Q: What does rev-vdW-DF2 give for a bilayer of α-In2Se3-type Ga2Te3 (fourfold side down) on α-In2Se3-type Ga2Te3 (fourfold side up) in AcBbA CbBaC stacking (sites lettered from the bottom, anions in capitals) (remark: not checked against measurements; rough, as the gap is nearly or fully closed; a layer's own planes slip at some shifts, so it may keep its form only by symmetry; sensitive to the choice of valence shells)?
A: The energy relative to AcBbA BaAcB stacking is -9.77 meV per unit cell and the interlayer separation measured between the facing planes of atoms is 3.325 Å.